DFT results

Crystal & Symmetry & Case & Functional & Remark & Result \\
\hline
SrBa3Li2Na2H12 & P-4m2 & - & SevenNet-l3i5 (machine-learned potential) & - & volume 14 Å³ per atom \\
B2NP & R3m & - & SevenNet-0 (machine-learned potential) & - & volume 9 Å³ per atom \\
VNbC & P21/m & (010) face, slab thickness = 4.5 Å & optB88-vdW & - & work function 3.8 eV \\
AlGaSc2O6 & R3 & Pb on the Al site, site fraction 1/4 & GGA-PBE & doubtful: it includes the strain energy of another functional's geometry & substitution energy 7.0 eV \\